Calculated properties

InGa4AlSb6 (space group P2) | r²SCAN | lattice constant a 6.210 Å | lattice constant b 6.208 Å | lattice constant c 9.821 Å
CaRuO3 (space group P6322), Y substituting for Ca, 1 in 6 | r²SCAN | lattice constant a 5.458 Å | lattice constant c 5.117 Å | mean distance from the doped site to its 6 nearest neighbours 2.294 Å | change in volume per atom -0.676 %
BaGeP2 (space group I-42d) | r²SCAN | lattice constant a 7.211 Å | lattice constant c 7.981 Å | density 4.352 g/cm³ | mean distance to the nearest neighbour 2.563 Å | mean distance from P to its 2 nearest neighbours 2.337 Å
HfVSi (space group Fmmm) | r²SCAN | lattice constant a 5.178 Å | lattice constant b 5.179 Å | lattice constant c 14.18 Å | density 8.993 g/cm³ | mean distance to the nearest neighbour 2.607 Å | mean distance from Si to its 9 nearest neighbours 2.644 Å
Mn4GaGe3 (space group R3) | GGA-PBEsol | lattice constant a 6.555 Å | lattice constant c 8.199 Å
YZrGe (space group I4/mmm), As substituting for Ge, 1 in 10 | r²SCAN | lattice constant a 4.144 Å | lattice constant c 15.98 Å | mean distance from the doped site to its 9 nearest neighbours 2.995 Å | change in volume per atom -0.344 %
YHfP2, (11-20) slab, thickness: approx. 8 Å, indexing: ordered cell | GGA-PBEsol | lattice constant a 6.556 Å | lattice constant b 6.627 Å | mean distance to the nearest neighbour 2.566 Å | height between the outermost atoms 5.954 Å
CuAg4 (space group Immm) | r²SCAN (remark: doubtful: the k-mesh, or the interpolation on it, may be too coarse) | lattice constant a 2.881 Å | lattice constant b 3.869 Å | lattice constant c 14.51 Å
niobium(V) oxybromide (space group P-42_1m), I substituting for Br (1-fold site), substitution level 1/24 | HSE06+D3 | lattice constant a 11.94 Å | lattice constant c 3.909 Å | mean distance from the doped site to its nearest neighbour 2.635 Å | change in volume per atom 1.201 %
TiNb5Al2C4 (space group P3m1), Zr substituting for Nb (site 2 of 5), 1 in 20 | r²SCAN | lattice constant a 3.133 Å | lattice constant c 19.00 Å | mean distance from the doped site to its 3 nearest neighbours 2.243 Å | change in volume per atom 0.724 %
BeHg2Te3 (space group P1), Al substituting for Hg (site 2 of 4), substitution level 1/8 | r²SCAN | lattice constant a 4.401 Å | lattice constant b 7.725 Å | lattice constant c 11.70 Å | mean distance from the doped site to its 4 nearest neighbours 2.681 Å | change in volume per atom -0.642 %
Pd2Sn (space group Pnma), Pt substituting for Sn, 1 in 8 | r²SCAN | lattice constant a 5.678 Å | lattice constant b 4.231 Å | lattice constant c 8.261 Å | mean distance from the doped site to its 10 nearest neighbours 2.817 Å | change in volume per atom -1.605 %
Sn2SiGe2 (space group Cm) | r²SCAN | lattice constant a 21.98 Å | lattice constant b 4.223 Å | lattice constant c 5.983 Å | β of the conventional cell 105.5 °
delta-WN (space group P-6m2), La substituting for W, 25% La | r²SCAN | lattice constant a 3.010 Å | lattice constant c 3.018 Å | mean distance from the doped site to its 6 nearest neighbours 2.447 Å | change in volume per atom 18.64 %
Nb2Sn3S7Se3 (space group Cm) | r2SCAN+D3(BJ) | lattice constant a 13.54 Å | lattice constant b 3.608 Å | lattice constant c 14.51 Å | density 4.710 g/cm³ | mean distance to the nearest neighbour 2.518 Å | β of the conventional cell 93.57 °
CaMgPH (space group P4/nmm) | HSE06 | lattice constant a 4.074 Å | lattice constant c 8.419 Å | density 2.290 g/cm³ | mean distance to the nearest neighbour 2.450 Å | mean distance from Ca to its 4 nearest neighbours 2.340 Å